Calculated properties

Formula & Space group & Functional & Remark & Result \\
\hline
TiSnTe6 & Pm & OFR2 & doubtful: it includes the strain energy of another functional's geometry & E_form -0.22 eV per atom \\
MgAgInGa & Cm & OFR2 & - & volume 20.4 A^3/atom \\